Simulation summary

Calculations on CaGaAl (space group P63mc, No. 186) with r²SCAN yield a closest Ga–Al contact distance of 2.68 angstrom and a closest Ca–Ga contact distance of 2.99 angstrom.

With GW (G₀W₀@r²SCAN), we obtain for Tl3VF6 (space group R-3m, No. 166) a calculated energy band gap of 4.15 eV.

Calculations on Tl3Fe2S4 (space group Pnma, No. 62) with r²SCAN yield a principal EFG component Vzz at the Fe site of 7.49 ×10²¹ V/m² and a quadrupole asymmetry parameter for iron of 0.54.

Calculations on Ag4In5Ga2 (space group P-1) with r²SCAN yield a C24 of 7.7 GPa, a C25 of 1.3 GPa, a C26 of 0.1 GPa, a C34 of 6.5 GPa, a C35 of 1.1 GPa and a C36 of 0.7 GPa.

With r²SCAN+rVV10, we obtain for KLaTeSe (space group R3m, No. 160) an electron DOS effective mass of 1.6 m_e, an effective DOS Nc (T = 300 K) of 5e+19 per cm³, a ΔE to next CB of 0.94 eV, a mh* of 0.97 m_e, a hole DOS mass mdh of 1.8 m_e and an effective valence band density of states (300 K) of 5.9e+19 per cm³.

Calculations on CsPrS2 (space group R-3m, No. 166) with r²SCAN+rVV10 yield an electron DOS effective mass of 1.2 m_e, an effective DOS Nc (T = 300 K) of 3.4e+19 per cm³, a ΔE to next CB of 2.32 eV, a mh* of 1.1 m_e, a hole DOS mass mdh of 2.0 m_e and an effective valence band density of states (300 K) of 7.3e+19 per cm³.

Calculations on CoNi2Ga3 (space group P4/mmm, No. 123) with r²SCAN (remark: metallic, and in good metals electrons carry most of the heat) yield a B/G of 2.69, a vl of 5.42 km/s, a sound velocity vT (shear mode) of 2.70 km/s, a vm of 3.03 km/s, a Debye temperature TD of 395 K and a minimum phonon thermal conductivity of 1.2 W m⁻¹ K⁻¹.

Calculations on SrPd8P2 (space group C2/m, No. 12) with r²SCAN yield a number of 4d electrons per palladium atom in filled states of 9.3, an occupied Pd 4d band centre relative to EF of -2.98 eV, a number of 3p electrons per phosphorus atom in filled states of 3.5 and an occupied P 3p band centre relative to EF of -5.05 eV.